DFT results

compound  system  method  remark  IR intensity per cell with the field normal to the surface [km/mol]
(101)-oriented alpha-cristobalite SiO2 with 4.9 Q3 Si-OH surface sites per nm²  band of the antisymmetric deformation of CH3 bonded to C (mixed with the scissor of CH2 bonded to C and N; 4 modes per cell) at the reacting site after the step O-SiMe3* + SiH2(NEt2)2 → O-SiH2(NEt2)* + SiMe3(NEt2) (earlier: SiMe3(NMe2) binds at O-H and loses NMe2 as HNMe2), 1.6 nm² cell  DFT-PBEsol  not checked against measurements; the product may have lower forms  5.4